Calculated properties

compound, symmetry, system, theory, result
SiSe, Cmc21, "ultrathin sheet, 3-layer-thick film", r²SCAN+D3(BJ), average nearest-neighbour interatomic distance 2.298 Å; vertical height h between the lowest and highest atoms 18.27 Å; average layer-to-layer distance 7.025 Å
ZrNi3Ge2 (10-10) surface, P63/mmc, 10.3-Å-thick slab, r²SCAN, average nearest-neighbour interatomic distance 2.416 Å; slab thickness d between the centres of the outermost atoms 9.188 Å; minimum atomic pair distance r_min 2.285 Å